First-principles data

r2SCAN+rVV10 gives the Ba2MgSe4(201) surface in C222 a surface energy γ of 0.41 J m-2.
PBEsol gives the zinc thiogallate(110) surface in P-42m a surface energy γ of 0.65 J m-2.
r2SCAN gives the NiO4Sr2(001) surface in I4/mmm a surface energy γ of 0.60 J m-2.
r2SCAN gives the F6PdSn(01-12) surface in R-3 a surface energy γ of 0.43 J m-2.
r2SCAN predicts that the (10-1) surface of Na2CoAlO4 in P2/c (no spin) has a surface energy γ of 1.00 J m-2.
PBEsol predicts that the (10-13) surface of ZrTi3Mn8 in P3m1 (no spin) has a surface energy γ of 3.07 J m-2.
PBEsol gives the MnNbSi(11-20) surface in P-62m a surface energy γ of 3.04 J m-2.
r2SCAN predicts that the (10-12) surface of ScMgCBr in P63mc (remark: may be polar) has a surface energy γ of 1.05 J m-2.
r2SCAN predicts that the orthorhombic nickel germanide(210) surface (no spin) has a surface energy γ of 1.44 J m-2.
r2SCAN predicts that the (310) surface of TiMo in Pm-3m has a surface energy γ of 2.21 J m-2.
r2SCAN predicts that the (001) surface of Mn2Fe5GaN8 in I4/mmm has a surface energy γ of 0.97 J m-2.
r2SCAN predicts that the Fe3Ni4(112) surface in I4/mmm has a surface energy γ of 2.33 J m-2.
r2SCAN gives the AuBiEuO6Y(210) surface in P-1 a surface energy γ of 0.67 J m-2.
r2SCAN predicts that the H30Li6Mn5Nb4(112) surface in I4 (remark: perhaps lowered by a distortion) has a surface energy γ of 0.88 J m-2.
r2SCAN+rVV10 gives the Cl18Re3Tl2(-111) surface in P1 (remark: may be polar) a surface energy γ of 0.15 J m-2.
r2SCAN predicts that the (010) surface of Rb8Ag2WS8 in C2 has a surface energy γ of 0.19 J m-2.